Simulation summary

When H3 K1 Se2 [Cm, monoclinic] is calculated with DFT-r2SCAN, the magnetic moment per atom is 0.00 μ_B/atom.
We ran DFT-r2SCAN on Al3 Be1 C4 Ta1 [P$\bar{3}$m1, trigonal] and found that its magnetic moment per atom is 0.00 μ_B/atom.
When K1 Na3 O6 Pb4 [R3, rhombohedral] is calculated with DFT-r2SCAN, the magnetic moment per atom is 0.00 μ_B/atom.
When Cu2 F2 O1 [C2/c, monoclinic] is calculated with DFT-r2SCAN, the magnetic moment per atom is 0.00 μ_B/atom.
When Hg2WO4 [C2/c] is calculated with r2SCAN+D4, the magnetic moment per atom is 0.00 μ_B/atom.
We ran DFT-r2SCAN on As2 Ba1 Mg1 O7 [P$\bar{1}$, triclinic] and found that its magnetic moment per atom is 0.00 μ_B/atom.
We ran DFT-r2SCAN on Zr3Cd [Pm-3m] and found that its magnetic moment per atom is 0.00 μ_B/atom.
When As1 Cs1 O2 [Ama2, orthorhombic] is calculated with r2SCAN+rVV10, the magnetic moment per atom is 0.00 μ_B/atom.